At the CHGNet 0.3.0 (machine-learned potential) level, tetragonal CdAuSb [P4/nmm, No. 129] (under an applied pressure of 2 GPa) shows a cell volume per atom of 25.3 A^3/atom.